DFT results

formula & functional & remark & E_ad, free-atom reference (negative for exothermic adsorption) [eV] \\
\hline
isolated Ga adatom on the bare TiN(100) surface & r²SCAN+rVV10 & this method missed its lab check on metal adatoms; the program warned about an electronic state & -2.348 \\